rev-vdW-DF2 predicts that a 6-atom Zn cluster on α-cristobalite SiO2(101) with 4.9 F per nm² (unreacted with the surface) (remark: the same calculation in r2SCAN+rVV10 missed its lab check; a larger cell may hold a lower, longer shape; the flat form isn't level) has a heaped or upright minus flat-lying energy difference of -0.32 eV.

r2SCAN predicts that an In atom (with a share of the trapped electrons; neighbours O at 2.10, 2.13 and 2.16 Å; nearest metal Ga at 2.65 Å; 1.34 Å from the defect) at an O vacancy (charge 0; the missing O was bonded to 1 In and 2 Ga; nearest metals In at 1.3 Å, Ga at 1.8 Å, Ga at 2.4 Å, In at 3.3 Å and Zn at 3.5 Å) in amorphous In-Ga-Zn oxide (In:Ga:Zn = 2:3:1) (remark: not checked against measurements; a learned potential made the glass; with the core hole its sign may differ) has an initial-state In 1s core-level binding energy shift relative to the In average in the defect-free film of 0.39 eV and an In 1s BE shift (initial state only, same atom, defective minus pristine) of 0.38 eV.

r2SCAN with a full core hole gives an O atom (neighbours In at 2.14 Å (which has 6 O), In at 2.16 Å (5 O), In at 2.16 Å (6 O), In at 2.32 Å (6 O)) in In-Zn-O in the amorphous phase (In:Zn at. ratio 5:1) (defect-free, quenched sample 1, 1 eV broadening, energy scale calibrated to ZnO's measured peak) (remark: such values missed their lab check; a learned potential made the glass) an O K-edge XANES onset energy at σ = 0.25 Mb of 531.52 eV, an absorption-weighted mean photon energy ⟨E⟩ at the O K edge from 528 to 548 eV of 538.26 eV, an O K-edge XANES peak energy (peak 1 of 4) of 533.2 eV, an energy of the 2nd of 4 maxima in the oxygen K-edge X-ray absorption spectrum of 537.0 eV, a photon energy at the 3rd of 4 O K-edge absorption maxima of 539.0 eV and an energy of the 4th of 4 peaks in the oxygen K-edge X-ray absorption spectrum of 544.2 eV.

r2SCAN+rVV10 predicts that a Zr atom (in Cl3Zr; bonded to 3 Cl, and to 2 O of the surface) of reacted ZrCl4 (split into Cl3HOZr (with OH from the slab, on O) and Cl (on Ge)) on Ge(100)-2×1 surface saturated with H–Ge–Ge–OH dimers, all oriented the same way within a row (coverage 0.78 per nm²) (remark: other products may be lower) has a shortest Zr–Cl bond length of 2.37 Å, a longest Zr–Cl bond length of 2.44 Å, a minimum Zr–O bond distance to the substrate of 1.92 Å, a maximum Zr–O bond distance to the substrate of 2.27 Å and a z − z(top heavy atom of the adsorbate-free surface) of 1.2 Å.

PBE0-D3(BJ)//ωB97X-D3(BJ) gives the gas-phase protolysis SiBr4 + CH3SH → SiBr3SCH3 + HBr an enthalpy of reaction at 298 K of 11.3 kJ mol⁻¹.

LDA on r2SCAN+rVV10 geometries gives an M-phase (P21/c) ZrO2 (-111) film with 6 layers of metal ions and vacuum on both sides (with 2 H2O taken up on each face, doped with 2 N for O and 1 O vacancy per 44 Å² cell, dopants in the middle layers) (remark: not checked against measurements; sensitive to the arrangement of H) an absolute change in vacuum-level offset upon doping of 0.20 eV.

HSE06 gives Ca substituting for Ga neighboring Ge substituting for Ga in gallium nitride (charge +1, spin 1/2, about C1 symmetry, nucleus: Ga with 4 N at 1.92 to 1.98 Å, 1.98 Å from the atom with the most spin) (remark: the isotropic part lacks core polarization) a gallium-69 contact hyperfine constant of -82.1 MHz and a Ga-69 dipolar hyperfine constant A_dip (A∥ = A_iso + 2A_dip) of -2.06 MHz.

HSE06-D3(BJ)//r2SCAN+rVV10 predicts that the etch step (*Si)SiHF2 + H(g) → *Si• + SiH2F2(g) (H• breaking the last Si-Si back bond) on Si(111), with one H on each top Si atom (1.15 nm² cell) (remark: not checked against measurements) has an E_rxn, isolated reactants to isolated products of -0.90 eV, a reaction energy before product desorption, relative to the separated reactants of -1.19 eV and an E_des(product) of 0.29 eV.

PBE0-D3(BJ)/SMD//B3LYP-D4 with no outer waters gives the aqueous conversion of [Fe(CH2N5)2(H2O)4] (octahedral, quintet, ligand bound by 2 ring N) to [Fe(CH2N5)2(H2O)3] (trigonal bipyramidal, quintet, ligand bound by 2 ring N) (balanced by liquid water; ligand, in any protonation state: 5-aminotetrazolate) (remark: not checked against measurements) a standard ΔG at 25 °C of 2.3 kJ mol⁻¹.

r2SCAN+rVV10 gives a free-standing (001) film of 6 cation layers cut from monoclinic (P21/c) ZrO2 (2×1 cell, bare, doped with 1 Al for Zr and 1 F for O per 54 Å² cell, dopants in the outermost cation layer) (remark: not checked against measurements) a shortest Al–F distance of 3.87 Å and an average change in bond vectors far from the dopants of 0.01 Å.

HSE06 on r2SCAN geometries gives an extra Sb atom in amorphous sp²-bonded BN (charge +3, Fermi level at mid-gap, mean over cells' lowest sites) (remark: not checked against measurements; the glass is a bond-switching model; the glass settled further in some cells) a solution energy relative to an isolated Sb atom of 1.44 eV.

RPBE on rescaled r2SCAN geometries gives cleavage through a sheet of Pd on Co sites in the (111) plane of CoSi2 (Fm-3m) (fluorite-type structure, 2.05 Pd per nm² or 1 per 4 primitive cells of the plane, neutral cell, cut between atomic planes 1.53 Å apart, with Si outermost on both sides) (remark: not checked against measurements) a change in the work of rigid separation from the pure host value, per palladium atom of -0.57 eV, a maximum traction under rigid separation (estimated at the r2SCAN peak-traction opening) of 23.7 GPa and an estimated change in peak cohesive stress (σ_max − σ_max,pure)/σ_max,pure at the r2SCAN peak-traction opening of -5.7 %.

optB88-vdW on rev-vdW-DF2 geometries predicts that an ordered monolayer of the thiol C12H10S (R-SH → RS* + ½ H2, R = biphenyl-4-yl) on pristine (110) face of RuAl (remark: this kind of calculation missed its lab check; r2SCAN+rVV10's magnetism here may be an artefact; at one density or more, a ring has leant over, and binds through its carbons) has a grafting density σ with the lower energy per molecule (tested at 3.19 and 3.99) of 3.19 molecules/nm².

TASK gives Hf on In's site near the interface of amorphous HfO2 on amorphous In2O3 (3.0 Å into the amorphous In2O3 from interface 1, at a site bonded to 6 O) (remark: one site in one model; the glass itself may hold the carrier; includes a wider rearrangement of the stack; involves a charge at which the stack's own anions bond to each other; not converged with the cell's size) a trap energy ET − EV for the +3/+1 transition, with respect to the a-In2O3 valence band of 0.18 eV.

LAK on r2SCAN geometries gives Ti-doped InP (F-43m, 6.1×10²⁰ cm⁻³, 3.12% of In sites substituted) (periodic array of neutral dopants, at the undoped r2SCAN+rVV10 lattice, site symmetry -42m, no spin-orbit coupling) (remark: not checked against measurements; another form is close in energy, and other methods may prefer it) a computed centre of gravity of the lowest majority-spin impurity band in the gap above the valence-band edge of 0.80 eV, a computed lowest majority-spin in-gap impurity band, lower edge relative to the valence band maximum of 0.77 eV, a computed upper band edge of the lowest majority-channel dopant band within the bandgap, referenced to the VBM of 0.84 eV, a lowest in-gap impurity-band filling (majority spin) of 100 %, a PDOS weight on Ti of the lowest majority-spin in-gap impurity state of 78 % and a projection onto Ti's neighbours of the lowest-lying spin-majority in-gap impurity band of 5 %.

PBEsol ΔSCF on r2SCAN+rVV10 geometries predicts that a C atom (bonded to H, 2 C and Hf, and to Mo of the surface) of intact adsorbed HfCp(NMe2)3 on clean Mo(110) (coverage 0.89 per nm²) (remark: its lab check passed, but had no case like this; partly dissociated, with a bond stretched by over 18%) has a C 1s binding energy (referenced to the Fermi level, calibrated to one measured line) of 284.17 eV.

transition-state theory with Eckart tunneling on r2SCAN-D4//ωB97X-D3(BJ) gives the gas-phase abstraction Al(CH3CH(CH3)O)(CH3)2 + CF3 → Al(CH3CH(CH3)O)(CH2)(CH3) + CHF3 a common logarithm of the high-pressure limiting rate coefficient in cm³ molecule⁻¹ s⁻¹ at 100 °C of -17.0, a common logarithm of the high-pressure limiting rate coefficient in cm³ molecule⁻¹ s⁻¹ at 200 °C of -16.7, a common logarithm of the high-pressure limiting rate coefficient in cm³ molecule⁻¹ s⁻¹ at 300 °C of -16.5 and a common logarithm of the high-pressure limiting rate coefficient in cm³ molecule⁻¹ s⁻¹ at 400 °C of -16.3.

BEEF-vdW on rev-vdW-DF2 geometries predicts that an ordered monolayer of the phosphonic acid C12H11O3P (R-PO(OH)2 → RPO3H* + H*, R = biphenyl-4-yl, H* on a surface anion) on clean rutile TiO2(110) slab (3.49 molecules per nm², 2 per cell) (remark: not checked against measurements; sensitive to the slab's thickness; protons moved, so the layer isn't quite the equation's product) has a reaction energy per molecule relative to the uncoated surface and gas-phase molecules (negative = favorable) of -2.23 eV.

B3LYP-D4/C-PCM predicts that the intermediate in the aqueous cleavage of the Y-O bond of Y(OH)2(H2O)-OSi(OH)3 (a cluster model of a silicate of Y) by HF with H3O⁺ (3 further explicit waters, etchant at 1 mol/L, its parts already together, a path on which the metal first binds the new group; at this point: with the bond whole and a new group other than water on the metal) has a r(Y–O_leaving) of 2.169 Å, a new-bond length d(Y–F) of 2.162 Å and a bond angle between the newly attached and departing groups of 98 degrees.

BEEF-vdW on rev-vdW-DF2 geometries gives an ordered monolayer of the amine C10H6F17N (R-NH2 → RNH2*, R = 1H,1H,2H,2H-perfluorodecyl) on clean Re(0001) (3.05 molecules per nm², 1 per cell) (remark: this kind of calculation missed its lab check; such changes were mostly too negative) an overlayer-induced change in work function ΔW of -1.69 eV.

LDA gives a bilayer of H-WSTe (Te-W-S from the bottom) on H-WSTe (S-W-Te from the bottom) in AbA CbC stacking (sites lettered from the bottom, anions in capitals) (remark: not checked against measurements) a total energy relative to the AbA BaB configuration of 67.17 meV per unit cell, a distance from the top atomic plane of the lower layer to the bottom atomic plane of the upper layer of 3.816 Å, an interlayer C-mode frequency (rigid-layer approximation) of 1.5 cm^-1 and an ω_LBM (rigid layers) of 19.9 cm^-1.

r2SCAN on r2SCAN+rVV10 geometries predicts that a surface O atom (bonded to In, and to Cl of the adsorbate; 0.8 Å above the adsorbate-free surface's top heavy atom) beside reacted ClF3 (split into ClF2 (on In and O) and F (on In)) on pristine bixbyite-type In2O3(111) (coverage 0.56 per nm²) (remark: other products may be lower) has a Bader charge on O in the ground state of -0.86 e.

HSE06 gives F on O's site in θ-Al2O3 (C2/m) (on the O site with 3 Al neighbours at a mean 1.79 Å, net spin 1 μB at charge 0 and 0 μB at charge -1, in a metastable form at charge -1) (remark: one charge is never the lowest (negative U)) a ΔQ (0/-1) of 2.90 amu^½ Å and a max. atomic displacement, 0/-1 of 0.47 Å.

harmonic transition-state theory on r2SCAN+rVV10//rev-vdW-DF2 predicts that the reaction SiH2Cl2* → SiH2Cl* + Cl* on Si-terminated TaSi2(10-12) precovered with 11.8 Si per nm² (1.53 nm² cell) (remark: the same calculation in rev-vdW-DF2 missed its lab check on clean surfaces' barriers) has a log10 k_fwd (s⁻¹) at 200 °C of 4.8, a log10 k_fwd (s⁻¹) at 300 °C of 6.1, a log10 k_fwd (s⁻¹) at 400 °C of 7.0, a log10(k_rev/s⁻¹) at 300 °C, per site at unit coverages of -4.4 and a log10 of the reaction probability per gas-surface collision at 300 °C of -5.8.

r2SCAN predicts that a Zn atom (bonded to 5 O; to 4 O without the defect; 2.50 Å from the defect) at interstitial H (charge +1; as a hydroxyl; nearest metals Zn at 2.5 Å, Ga at 2.5 Å, Zn at 2.5 Å, Zn at 2.6 Å and Ga at 2.8 Å) in Ga-Zn-O in the amorphous phase (Ga:Zn at. ratio 1:1) (remark: such values missed their lab check; a learned potential made the glass; includes a lasting rearrangement of the glass) has a ⁶⁷Zn quadrupole coupling C_Q (eQV_zz/h) of -14.9 MHz and an asymmetry ηQ of the quadrupole coupling tensor of 0.41.

HISS + one-dimensional multiphonon theory with HSE06 coupling predicts that Nb substituting for In in indium phosphide (net spin 0 μB at charge +2 and 1 μB at charge +1) (remark: other routes probably dominate; such values missed their lab check badly, and real capture can be far faster) has a direct NMP hole capture cross section, 300 K, charge state +1 of 6.1e-20 cm².

HSE06 ΔSCF on r2SCAN geometries gives an In atom (neighbours O at 2.10, 2.11, 2.12, 2.22 and 2.26 Å; nearest metal Zn at 3.04 Å) in a-InGaZnO (In:Ga:Zn = 3:1:1) (defect-free, quenched sample 7) (remark: not checked against measurements; a learned potential made the glass) an In 3d chemical shift in binding energy, referenced to the average of all In sites in the defect-free film of 0.40 eV.

B3LYP-D4/C-PCM gives F⁻-induced Ge-Si bond rupture with NH4⁺ present in the GeH3-SiH3 cluster model of SiGe in aqueous media (3 further explicit waters, etchant at 1 mol/L, its parts already together, direct path with no adduct) (remark: this method missed its lab check; rough, as its top isn't a saddle; ωB97M-V's barriers for Ge and SiGe are far above those from measured etch rates) a free energy difference at 25 °C between the two points that fix the ωB97M-V barrier (upper minus lower) of 180.7 kJ mol⁻¹.

r2SCAN on HSE06 geometries gives Zr substituting for Hf neighboring Zr substituting for Hf in monoclinic hafnium oxide (P21/c) (charge -1, spin 1/2, about C1 symmetry, nucleus: O with 2 Hf at 2.11 to 2.25 Å and 2 Zr at 2.15 to 2.21 Å, 2.21 Å from the atom with the most spin) (remark: in a test radical the isotropic part was over 25% off the all-electron value) a ¹⁷O A_iso of -4.07 MHz and an anisotropic part b of the ¹⁷O hyperfine interaction (A∥ = a_iso + 2b) of -5.96 MHz.

HSE06-D3(BJ)//r2SCAN+rVV10 gives the reaction AsH* → As* + H* (decomposition of an adsorbed fragment; the group's H moves to a surface Ge atom that is bonded to its site) bridging neighbouring atoms of two dimers in one row (Ge and Ge) on Ge-terminated Si(001)-2×1, otherwise clean (2.36 nm² cell) (remark: r2SCAN+rVV10 missed its lab check on barriers) an activation energy of 1.11 eV.

PBEsol on HSE06 geometries predicts that Ga substituting for Mg neighboring Ga substituting for Mg in magnesium oxide (charge +1, spin 1/2, about C2v symmetry, nucleus: O with 2 Ga at 2.03 to 2.27 Å and 4 Mg at 2.05 to 2.21 Å, 2.27 Å from the atom with the most spin, mean of 2 alike) (remark: this charge is never the stable one) has a ¹⁷O A_iso of -128 MHz, an anisotropic part b of the ¹⁷O hyperfine interaction (A∥ = a_iso + 2b) of -8.82 MHz, a CQ(¹⁷O) of -2.10 MHz and a Voronoi atomic spin population ρ of 0.072 electrons.

HSE06 predicts that Hf substituting for Al neighboring Ti substituting for Al in aluminum nitride (charge -1, spin 3/2, about C1 symmetry, nucleus: Hf with 4 N at 2.02 to 2.15 Å, part of the defect, 2.75 Å from the atom with the most spin) (remark: the ground state is unsure) has a Voronoi atomic spin population ρ of 0.456 electrons, a net s-electron spin within the atom's projector augmented-wave sphere of 0.006 electrons, a site-projected net spin of p character (PAW sphere) of 0.017 electrons and an integrated d spin density inside the atomic PAW sphere of 0.285 electrons.